Simulation summary

clean Si(001)-(2×1) apart from the reaction site, reaction H* + Cl* → HCl(g) (recombinative desorption) at neighbouring atoms of two dimers in one row (Si-H and Ge-Cl), A = 2.36 nm² per surface cell
functional: RPBE//r2SCAN+rVV10
remark: not checked against measurements; a state with two lone dangling bonds may have a lower, spin-polarized form
reaction energy (to the separated products): 1.37 eV

LuNi$_2$Ge$_2$ (space group I4/mmm)
functional: r2SCAN+SOC + Boltzmann transport
remark: the same calculation in r2SCAN missed its lab check
phonon-limited resistivity at 373 K (along a): 39.2 μΩ cm
phonon-limited resistivity at 373 K (along c): 20.3 μΩ cm
phonon-limited resistivity at 373 K (averaged over directions): 29.9 μΩ cm